Simulation summary

Calculations on the reaction Si-H* + BuSH → Si-SBu* + H2 (BuSH = butanethiol) on Si0.5Ge0.5(100)-(2×1), with one H on each dimer atom (1.22 nm² cell, gas at 10 Pa) with transition-state theory on rev-vdW-DF2//r2SCAN+rVV10 (remark: not checked against measurements; one random arrangement of the alloy) yield a log10[k_des(product) (s⁻¹)] at 250 °C of 12.3. Calculations on an H atom (neighbours Ga at 1.59 Å (which has 4 O); nearest O at 2.46 and 2.59 Å) at an O vacancy holding one H (charge +1; as H on metal; the missing O was bonded to 3 Ga; nearest metals Ga at 1.8 Å, Ga at 2.0 Å, Ga at 2.3 Å, Ga at 3.1 Å and Ga at 3.2 Å) in amorphous Ga₂O₃ with LAK on r2SCAN geometries (remark: such values missed their lab check, which had only other elements; a learned potential made the glass) yield a ²H quadrupolar coupling constant (C_Q) of 0.069 MHz and an electric field gradient asymmetry parameter of 0.13. With DD-r2SCAN, we obtain for the complex formed by a vacant Si site and a vacant Si site (Va_Si–Va_Si) in 4H-SiC (on two quasi-cubic Si lattice sites, total spin moment 2 μB in the 0 charge state and 3 μB in the -1 charge state) (remark: the same atoms are lower as another defect; the spin is unsure; may be a broken-symmetry spin state; such barriers missed their lab check, and real ones can be far lower) an activation barrier for capture of a hole at charge -1, Marcus model of 1.22 eV. Calculations on gaseous AuMe(N2) (name: (dinitrogen)(methyl)gold) with ωB97M-V without VV10//ωB97X-D3(BJ) yield an electric dipole moment of 2.50 D. Calculations on Br adlayer on the Mo(110) surface (supercell area of 1.12 nm²) with rev-vdW-DF2 yield a work function of the adsorbate-covered surface at 5.3 per nm² of 4.43 eV, a mean atoms-in-molecules (Bader) net charge per adsorbate at 5.3 per square nanometre of -0.50 e, a work function of the adsorbate-covered surface at 6.2 per nm² of 4.38 eV, a mean atoms-in-molecules (Bader) net charge per adsorbate at 6.2 per square nanometre of -0.49 e, a work function of the adsorbate-covered surface at 7.1 per nm² of 4.40 eV and a mean atoms-in-molecules (Bader) net charge per adsorbate at 7.1 per square nanometre of -0.48 e. Calculations on a rutile (100) TiO₂/ZrO₂ SL (repeated bilayer of 2 and 2 cation planes, free of stress, monoclinic space group Pc) with HSE06 on r2SCAN+rVV10 geometries (remark: not checked against measurements) yield a calculated band gap of 3.97 eV. With HISS, we obtain for a vacant Si site (Va_Si) in α-quartz SiO₂ (total magnetization (μB): 0 for q = 0, 1 for q = -1, metastable minimum for q = 0) (remark: may be a broken-symmetry spin state; one charge is never the lowest (negative U); such values missed their lab check) a vertical luminescence energy for conduction-band electron capture, initial defect charge 0 of 3.22 eV, an optical ionization energy (vertical) for electron detrapping from charge -1 of 7.16 eV, a vertical emission energy for radiative capture of a hole by the defect in charge state -1 of 1.82 eV and a vertical absorption energy for exciting a valence band electron to the defect at charge 0 of 5.75 eV. Calculations on adsorbed CO on the Si-terminated (112) surface of tetragonal MoSi₂ (supercell area of 1.24 nm²) with rev-vdW-DF2 (remark: not checked against measurements; the surface itself rearranges; lies above a mixture of thinner and denser layers in rev-vdW-DF2) yield a ΔE_ads per adsorbate (mean, 3.2 nm^-2, negative = exothermic) of -0.64 eV and a ΔE_ads per adsorbate (mean, 4.8 nm^-2, negative = exothermic) of -0.68 eV. Calculations on an O atom (bonded to 2 In and 1 Zn; 3.20 Å from the defect) at an O vacancy (charge 0; the missing O was bonded to 4 In; nearest metals In at 1.7 Å, In at 2.1 Å, In at 2.2 Å, In at 2.4 Å and Ga at 3.4 Å) in amorphous oxide with a metal composition of In:Ga:Zn = 3:1:2 with DFT-r2SCAN (remark: not checked against measurements; a learned potential made the glass; includes a lasting rearrangement of the glass; with the core hole its sign may differ) yield an initial-state contribution to the O 1s binding energy shift from the average over O atoms in the defect-free film of 0.17 eV and an initial-state oxygen 1s core-electron binding energy minus that of the same atom without the defect of 0.06 eV. Calculations on the complex formed by a C substitutional and an interstitial Cu atom (C_Si–Cuᵢ) in diamond cubic Si (total magnetization (μB): 1 for q = 0, 0 for q = -1, metastable minimum for q = 0) with HISS + one-dimensional multiphonon theory with HSE06 coupling (remark: one charge is never the lowest (negative U); the pair isn't bound at some charges; one vibration describes it poorly; such values missed their lab check badly, and real capture can be far faster) yield an electron-capture cross section of the 0 charge state at room temperature, direct multiphonon process of 2e-14 cm². Calculations on an In atom (bonded to 5 O; 3.55 Å from the defect) at an O vacancy holding two H (charge 0; as two H on metals; the missing O was bonded to 2 In and 2 Zn; nearest metals Zn at 1.9 Å, In at 2.2 Å, Zn at 2.5 Å, In at 2.5 Å and Zn at 3.0 Å) in amorphous oxide with a metal composition of In:Ga:Zn = 3:1:1 with HSE06 on r2SCAN geometries (remark: such values missed their lab check, which had only other elements; a learned potential made the glass) yield a ¹¹⁵In quadrupolar coupling constant C_Q of 152 MHz. Calculations on Bᵢ diffusion in rock-salt TaC (path: the lowest for long-range travel) with DFT-r2SCAN (remark: not checked against measurements) yield a migration barrier of 1.28 eV. With DFT-r2SCAN, we obtain for wurtzite Al0.67Sc0.33N with Y on 16.7% of the cation sites ((0001) film at +2% biaxial strain, one quasi-random Al24Sc16Y8N48 cell) (remark: not checked against measurements) a clamped static relative permittivity perpendicular to the c axis of 11.08 and an ε∥(0) for E ∥ c at fixed strain of 18.23. With harmonic transition-state theory on optB88-vdW//rev-vdW-DF2, we obtain for the reaction CH3N(C)CH2CH2N(CH)CH3* → CH3N(C)CH2CH2NCH3* + CH* on Al/Ni-terminated NiAl(110) (remark: the same calculation in rev-vdW-DF2 missed its lab check on barriers) a decadic logarithm of the forward rate coefficient in s⁻¹ at 200 °C of 6.3, a decadic logarithm of the forward rate coefficient in s⁻¹ at 300 °C of 7.6, a decadic logarithm of the forward rate coefficient in s⁻¹ at 400 °C of 8.5 and a log10 of the reverse reaction rate per site in s⁻¹ at unit coverages and 300 °C of 5.5. With r2SCAN with HSE06 band edges, we obtain for an interstitial P atom (Pᵢ) in monoclinic Al₇ScN₈ (Cm) (alloy with ordered site occupancies) (remark: a lower state may be missing; the host's gap may be too narrow) an acceptor ionization energy (0/−) of 3.66 eV and a (0/−) charge transition level below the CBM of 1.69 eV. With B2GP-PLYP-D3(BJ)//ωB97X-D3(BJ), we obtain for the production of NSi₂H₆⁻ plus AlCl₂ by dissociative attachment of a free electron to vapor-phase AlCl₂(NSi₂H₆) (remark: not checked against measurements) a minimum energy thermochemically required for the reaction at 0 K of 1.93 eV.